Computed values

Task: estimate the r2SCAN + spin-orbit coupling result for AuAl (P2$_1$/m, #11) (remark: not checked against measurements).
Answer: total Fermi surface area, summed over both spins 22.0 Å⁻², average Fermi velocity 11.3 ×10⁵ m/s and N(E$_F$) 0.218 states/(eV atom)

Task: estimate the r2SCAN on r2SCAN+rVV10 geometries result for a surface O atom (bonded to Si, and to Mo of the adsorbate; 0.3 Å below the adsorbate-free surface's top heavy atom) beside the adsorbed product of the step O-MoCl2(OH)2* + H2O → O-MoCl(OH)3* + HCl (earlier: MoCl5 binds at O-H and loses Cl as HCl, then H2O replaces the grafted group's Cl with OH, releasing HCl (twice)) on α-cristobalite SiO2(101) with 4.9 single silanols per nm² (coverage 0.61 per nm²) (remark: the product may have lower forms).
Answer: O Bader charge (ground state) -1.40 e and QTAIM charge of O in the presence of the core hole, including the hole's charge -0.84 e

Q: What does LC-ωPBE-D3(BJ)/SMD//B3LYP-D4 give for the aqueous cleavage of the Si-O bond of Si(OH)2F-OSi(OH)3 (a cluster model of SiO2) by HF with acetic acid (3 further explicit waters, etchant at 1 mol/L, its parts already together, associative path) (remark: this method missed its lab check)?
A: The free energy of the product complex with respect to the isolated reactants at 25 °C is 4.7 kJ/mol.

Q: What does optB88-vdW//r2SCAN+rVV10 give for the reaction O-[C2H5]* + MoO2Cl2 → O-MoOCl2(O[C2H5])* at a full inhibitor layer of iodoethane (bound by EtI + H* → C2H5* + HI; 4.5 per nm²), less one molecule per cell, on a-Al$_2$O$_3$ (7.2 OH/nm²) (1.11 nm² cell) (remark: not checked against measurements; one patch of a glass that a learned potential made; the slab has a lower form)?
A: The TS energy relative to separated reactants is 1.33 eV, the transition-state energy relative to the adsorbed state is 2.40 eV and the adsorbed-product state energy with respect to the isolated reactants is -0.85 eV.

Q: What does PBEsol on r2SCAN+rVV10 geometries give for a polar orthorhombic HfO$_2$(001) thin film (space group Pca2_1) with cobalt-terminated CoSi$_2$(001) top and bottom electrodes shorted together (8 cation planes thick, fluorite-type CoSi2 strained to fit the film, abrupt single-domain model, polarization counted from cubic fluorite) (remark: the same calculation in r2SCAN+rVV10 missed its lab check; the electrode is strained by up to 5.6%; includes any change in the interface's bonding)?
A: The n-type SBH difference between polarization states (away from minus toward the electrode) is -1.12 eV.

Task: estimate the r2SCAN ΔSCF on HSE06 geometries result for an O atom (bonded to 2 Si at 1.61 to 1.64 Å with an angle of 152°; 2.1 Å from the defect's centre; 0.9 Å into the amorphous SiO2 from the interface) at an O vacancy (charge 0; 0.3 Å into the Si from the interface) in a stack of SiO2 on Si(001) (remark: atoms' shifts narrowly missed their lab check; one small model of the interface).
Answer: O 1s binding energy shift with respect to the same atom without the defect -0.13 eV

Q: What does scalar-relativistic r2SCAN give for a free pair of neutral arsenic and yttrium atoms (lowest electronic state found, relative to the separate atoms) (remark: not checked against measurements)?
A: The E$_{int}$ at R = 1.3 Å is 45.99 eV, the E$_{int}$ at R = 1.4 Å is 30.37 eV, the E$_{int}$ at R = 1.5 Å is 19.83 eV, the E$_{int}$ at R = 1.6 Å is 12.32 eV, the E$_{int}$ at R = 1.8 Å is 3.679 eV and the E$_{int}$ at R = 2 Å is -0.693 eV.

Task: estimate the DFT (r2SCAN) result for a free-standing (100) nanofilm (thickness 0.63 nm) of molybdenum (Im$\bar{3}$m, #229) (4 atomic layers, with 10.1 H atoms/nm² adsorbed in an ordered layer on the top face, 300 K, current along [001]) (remark: not checked against measurements).
Answer: conductance per unit width in the ballistic limit (Fermi energy shifted by -0.2 eV) 9.29 G₀/nm, conductance per unit width in the ballistic limit (Fermi energy shifted by -0.1 eV) 9.36 G₀/nm, conductance per unit width in the ballistic limit (Fermi energy shifted by +0.1 eV) 7.81 G₀/nm and conductance per unit width in the ballistic limit (Fermi energy shifted by +0.2 eV) 7.08 G₀/nm

Task: estimate the RPBE//rev-vdW-DF2 result for the reaction RuCl2(CO)* → RuCl(CO)* + Cl* on Ru(0001) (remark: the saddle is mainly another motion than the bond's breaking).
Answer: intrinsic activation energy of the surface step, from the adsorbed reactant 0.08 eV

Q: What does r2SCAN+rVV10 give for a free-standing (110) slab of tetragonal (P42/nmc) HfO$_2$ with 8 cation layers (indexed on a 3.6 × 3.6 × 5.2 Å cell, bare) (remark: not checked against measurements; it may have no barrier to the lower form; only metastable)?
A: The average bond length in cation layer 1 from the surface (averaged over both surfaces) is 2.058 Å, the average bond length in cation layer 2 from the surface (averaged over both surfaces) is 2.125 Å, the average bond length in cation layer 3 from the surface (averaged over both surfaces) is 2.144 Å and the average bond length in cation layer 4 from the surface (averaged over both surfaces) is 2.143 Å.

Q: What does PBE0-D3(BJ)//ωB97X-D3(BJ) give for gaseous Os(OH)2⁺ (doublet, cation of: dihydroxoosmium) (remark: a ground state's spin is unsure)?
A: The quartet-state electronic energy with respect to the doublet state is -0.02 eV.

Q: What does LAK on r2SCAN geometries give for an O atom (bonded to 3 Ga and 1 Zn; 2.53 Å from the defect) at an O vacancy holding one H (charge +1; as H on metal; the missing O was bonded to 3 Ga; nearest metals Ga at 1.8 Å, Ga at 2.2 Å, Ga at 2.4 Å, Ga at 3.3 Å and Ga at 3.5 Å) in amorphous Ga-Zn-O with Ga:Zn = 5:1 (remark: such values missed their lab check; a learned potential made the glass)?
A: The ¹⁷O NMR quadrupolar coupling parameter C_Q is 4.08 MHz.

Q: What does transition-state theory on ωB97M-V//r2SCAN+rVV10 give for the reaction C2H5S2* → C2H4S + S* + H* at a full inhibitor layer of 1,2-ethanedithiol (bound by ethanedithiol + NH2* → C2H5S2* + NH3; 3.4 per nm²) on amorphous Si$_3$N$_4$, surface groups: 4.3 NH$_2$/nm² + 4.3 NH/nm² (1.16 nm² cell) (remark: r2SCAN+rVV10 missed its lab check on layers' densities and losses; its edge-sharing tetrahedra may be unusually reactive; one patch of a glass that a learned potential made; other bonds change too; the reference surface relaxed to a lower form; the slab has a lower form)?
A: The Arrhenius activation energy E$_a$,f of the forward step, T = 250 °C is 2.46 eV, the log10 of the first-order rate constant of the forward reaction in s⁻¹ at 250 °C is -11.3, the log10 of the backward rate constant (s⁻¹) at 250 °C is -3.0, the Arrhenius activation energy for desorption of the gaseous product at 250 °C is 0.53 eV and the log10 of the rate coefficient for desorption of the gaseous product in s⁻¹ at 250 °C is 10.5.

Task: estimate the r2SCAN+rVV10//rev-vdW-DF2 result for a layer of atomically adsorbed Br on the (010) facet of ScSi terminated by scandium and silicon (indexed with c < a < b) (1.16 nm² cell) (remark: not checked against measurements; the surface itself rearranges; at best metastable in rev-vdW-DF2; the program warned about an electronic state).
Answer: E$_{form}$ per adsorbate (mean, 10.3 nm⁻², Br$_2$(g) reference) -2.12 eV

Task: estimate the r2SCAN+rVV10 result for the reaction C2H5* → H* + C2H4(g) (β-hydride elimination; the group's β H atom goes to a surface As atom that is bonded to its site) at two bonded surface atoms (Al-C2H5 and bare As) on otherwise clean AlAs(110) surface (1.36 nm² cell).
Answer: net charge of the reacting As atom from Bader analysis of the transition state -1.44 e, net charge of the reacting Al atom from Bader analysis of the transition state 2.15 e and net charge of the reacting H atom from Bader analysis of the transition state -0.08 e

Task: estimate the HSE06 ΔSCF on r2SCAN geometries result for a Ga atom (neighbours O at 1.83, 1.84, 1.92 and 1.96 Å; nearest metal Zn at 3.12 Å; 1.78 Å from the defect) at an O vacancy (charge +2; the missing O was bonded to 2 Ga and 1 Zn; nearest metals Ga at 1.8 Å, Ga at 2.0 Å, Zn at 2.3 Å, Zn at 3.0 Å and Zn at 3.7 Å) in low-density a-InGaZnO$_4$ (ρ = 5.24 g/cm³) (remark: not checked against measurements; a learned potential made the glass; includes a lasting rearrangement of the glass; without the cell's charged background, about 0.2 eV higher per unit of positive charge).
Answer: Ga 2p BE shift vs. mean Ga BE of the defect-free film 0.40 eV

Q: What does B2GP-PLYP-D3(BJ)//ωB97X-D3(BJ) give for gaseous CCl2BrI (name: bromodichloroiodomethane) (remark: not checked against measurements; spin-contaminated)?
A: The vertical photodetachment energy of the anion is 2.91 eV.

Task: estimate the LC-ωPBE-D3(BJ)/SMD//B3LYP-D4 result for the H$_3$PO$_4$-induced splitting of the Si–N bond in a water-solvated silicon nitride cluster (Si(NH$_2$)$_2$F-NHSiH$_3$) (1 further explicit water, etchant at 1 mol/L, associative path) (remark: this method missed its lab check).
Answer: relative Gibbs energy of intermediate 3 (adduct, 25 °C, separated reactants = 0) -75.2 kJ/mol, relative Gibbs energy of intermediate 4 (adduct, 25 °C, separated reactants taken as zero) -84.5 kJ/mol, Gibbs energy change from the separated reactants to the fifth intermediate (adduct) at 25 °C -107.3 kJ/mol, Gibbs energy ΔG of transition state 6 (silicon–nitrogen bond cleavage) at 25 °C referenced to the reactants at infinite separation -74.2 kJ/mol and free energy of the product complex with respect to the isolated reactants at 25 °C -101.9 kJ/mol

Task: estimate the RPBE ΔSCF on r2SCAN+rVV10 geometries result for a surface Si atom (bonded to Si and 4 Ti, and to Al of the adsorbate; 0.2 Å below the adsorbate-free surface's top heavy atom) beside reacted AlMe2Cl (inserted into a surface bond) on clean C54-TiSi$_2$(001) (coverage 0.64 per nm²) (remark: its lab check passed, but had no case like this; the thin slab distorts; the surface is metastable, as it has a lower form; other products may be lower).
Answer: Si 2p3/2 core-electron binding energy (CEBE) from E$_F$ on a scale anchored to one measured line 98.93 eV and Si 2p3/2 core-level shift with respect to the substrate line -0.15 eV

Task: estimate the RPBE//rev-vdW-DF2 result for C$_2$H$_2$ surface species on an Al$_3$Ta(110) slab with aluminum termination (remark: the same calculation in rev-vdW-DF2 missed its lab check on binding energies).
Answer: harmonic-oscillator adsorption free energy at 10 Pa, 200 °C 0.09 eV, harmonic-oscillator adsorption free energy at 10 Pa, 300 °C 0.35 eV and harmonic-oscillator adsorption free energy at 10 Pa, 400 °C 0.60 eV

Q: What does r2SCAN+rVV10 give for tetragonal (P42/nmc) HfO2 with Sm on 6.25% of the cation sites and compensating vacancies on 1.56% of the O sites (stress-free, one quasi-random Hf30Sm2O63 cell) (remark: this method missed its lab check; the tetragonal cell is distorted, and is tetragonal only on average)?
A: The mean static dielectric constant at fixed strain is 34.8, the minimum principal static dielectric constant (clamped, constant strain) is 24.7, the intermediate principal value of the clamped static dielectric tensor is 35.4 and the highest principal component of the static clamped-strain permittivity is 44.3.

Task: estimate the RPBE on rescaled r2SCAN geometries result for a free-standing (001) nanofilm (thickness 1.17 nm) of moly disilicide (I4/mmm, #139) (9 atomic layers, both faces Si-terminated and cut 1.29 Å above the next Mo layer, with 9.7 H atoms/nm² adsorbed in an ordered layer on the top face, 300 K, current along [110]) (remark: not checked against measurements).
Answer: conductance per unit width in the ballistic limit 5.68 G₀/nm, ballistic conductance per unit area 0.372 ×10¹⁵ S/m², (G$_{bal}$/A)/(G$_{bal}$/A)_bulk 3.21, fraction of bulk conductivity at the same constant scattering time 2.06 and ballistic conductance relative to the clean film along the same crystal direction 1.51

Q: What does RPBE on r2SCAN geometries give for the recoil ejection of F from the surface of initially clean asymmetric-dimer Si(100)-p(2×2) with HF added to a coverage of 5.1 × 10¹⁴ cm⁻² (kick along the outward normal to the F atom, which has 1 F-Si bond to the surface and is outermost, 1.18 nm² cell at 0 K) (remark: the same calculation in r2SCAN missed its lab check on differences between elements' cohesive energies)?
A: The unrelaxed removal energy of neutral F (all atoms fixed) is 5.91 eV.

Task: estimate the HSE06-D3(BJ) on r2SCAN+rVV10 geometries result for a single chlorine atom on a pristine suspended single-layer 1H-WS$_2$ membrane (remark: r2SCAN+rVV10 missed the one such barrier measured; partly strain, at r2SCAN+rVV10's lattice constant).
Answer: transition-state energy for permeation relative to the free atom 7.61 eV and energy relative to ½ Cl2 (at the transition state for passing through) 8.93 eV